Computed values

Sb10Sr11 (space group Immm) by r2SCAN -> rigidity modulus 23 GPa, Young's modulus (Y) 57 GPa
AlLi6 (space group R-3m) by r2SCAN -> rigidity modulus 9 GPa, Young's modulus (Y) 23 GPa
CuGd2 (space group I4/mmm) by r2SCAN -> rigidity modulus 30 GPa, Young's modulus (Y) 76 GPa
Y4As3 (space group R-3m) by r2SCAN -> rigidity modulus 35 GPa, Young's modulus (Y) 88 GPa
Zr2Rh (space group I4/mmm) by r2SCAN -> rigidity modulus 54 GPa, Young's modulus (Y) 144 GPa
Sc8OsV7O32 (space group C2) by r2SCAN -> rigidity modulus 54 GPa, Young's modulus (Y) 146 GPa
F6K4Mg (space group R-3c) by r2SCAN+rVV10 -> rigidity modulus 23 GPa, Young's modulus (Y) 57 GPa
SSe7Si8 (space group P-1) by r2SCAN+D4 -> rigidity modulus 20 GPa, Young's modulus (Y) 48 GPa
AlN4Ti3 (space group Pm-3m) by r2SCAN+rVV10 -> rigidity modulus 205 GPa, Young's modulus (Y) 497 GPa
K2WO4 (space group C2/m) by r2SCAN+rVV10 -> rigidity modulus 11 GPa, Young's modulus (Y) 30 GPa
C2GeZr3 (space group P63/mmc) by r2SCAN -> rigidity modulus 116 GPa, Young's modulus (Y) 284 GPa
Ca2Eu2In2N (space group I41/amd) by r2SCAN -> rigidity modulus 35 GPa, Young's modulus (Y) 83 GPa
GdHg2 (space group P6/mmm) by r2SCAN -> rigidity modulus 30 GPa, Young's modulus (Y) 78 GPa
Th2Co2Tl (space group P4/mbm) by r2SCAN -> rigidity modulus 30 GPa, Young's modulus (Y) 83 GPa
Mg2O8Te3 (space group C2/c) by r2SCAN -> rigidity modulus 35 GPa, Young's modulus (Y) 86 GPa
BaGaPd2 (space group Pnma) by r2SCAN+rVV10 -> rigidity modulus 23 GPa, Young's modulus (Y) 61 GPa
Os2P2Pr (space group P3221) by r2SCAN -> rigidity modulus 74 GPa, Young's modulus (Y) 195 GPa
Nb18O36RuTi5 (space group P1) by r2SCAN+U -> rigidity modulus 71 GPa, Young's modulus (Y) 185 GPa
cubic Mn7O12Pb by r2SCAN -> rigidity modulus 82 GPa, Young's modulus (Y) 218 GPa
Hf5CuPb3 (space group P63/mcm) by r2SCAN -> rigidity modulus 64 GPa, Young's modulus (Y) 162 GPa
Ca3O6W (space group R-3) by r2SCAN+U -> rigidity modulus 53 GPa, Young's modulus (Y) 138 GPa
Cd2Hg2MgTe5 (space group C2) by r2SCAN -> rigidity modulus 14 GPa, Young's modulus (Y) 37 GPa
C2GaTi4 (space group R-3m) by r2SCAN -> rigidity modulus 73 GPa, Young's modulus (Y) 187 GPa
Ti3AlN (space group Pm-3m) by r2SCAN -> rigidity modulus 28 GPa, Young's modulus (Y) 81 GPa